ordered Ta0.75Nb0.25C in P-6m2, neutral Ta-on-Nb antisite defect (TaNb), cell size N_atoms = 32
functional: MS2
density of states within about 0.4 eV of the Fermi level: 0.384 states/eV per atom

PdTeSe in P3m1
functional: DFT (PBE)
density of states within about 0.4 eV of the Fermi level: 0.473 states/eV per atom